r²SCAN run on Fe4Ir2GaSi [#115] finished: magnetisation = 1.26 T, spin polarisation at Fermi level = -27 %
r2SCAN+rVV10 run on C9H8ClCoN3O3 [#9] finished: magnetisation = 0.13 T
r²SCAN run on Sc4Co3Sb4 [#6] finished: magnetisation = 0.15 T, spin polarisation at Fermi level = -57 %
r²SCAN run on Y2CoIrB2N2 [#115] finished: magnetisation = 0.028 T, spin polarisation at Fermi level = -30 %
r²SCAN run on La2Ni9Al [Cmmm] finished: magnetisation = 0.11 T, spin polarisation at Fermi level = -41 %
r2SCAN+U run on KFeAlF6 [C2/c] finished: magnetisation = 0.35 T
r²SCAN run on FeAlAm3S7 [#173] finished: magnetisation = 0.62 T, spin polarisation at Fermi level = 100 %
r2SCAN+rVV10 run on C11H8FeN4O7 [#2] finished: magnetisation = 0.13 T
r2SCAN+rVV10 run on KCuPuBr5 [#15] finished: magnetisation = 0.22 T
r2SCAN+rVV10 run on RbLiPuBr5 [#15] finished: magnetisation = 0.21 T
r2SCAN+rVV10 run on Rb2EuBr4 [#55] finished: magnetisation = 0.31 T
r²SCAN run on Fe3Ni2Pd3 [#47] finished: magnetisation = 1.34 T, spin polarisation at Fermi level = -46 %
r²SCAN run on YFe4Ni8 [I4/mmm] finished: magnetisation = 1.20 T, spin polarisation at Fermi level = -69 %
r²SCAN run on Fe6GaSi [P4/mmm] finished: magnetisation = 1.80 T, spin polarisation at Fermi level = -37 %
r²SCAN run on Hf3Mn8Al [#8] finished: magnetisation = 0.010 T, spin polarisation at Fermi level = -9 %
r²SCAN run on HfNb2Fe [#63] finished: magnetisation = 0.093 T, spin polarisation at Fermi level = 17 %